First-principles data

1. Sr2CrOsO6 (space group P4/nnc): r²SCAN+U with spin-orbit coupling canting angle 1.99 °, weak moment per magnetic atom 0.084 μB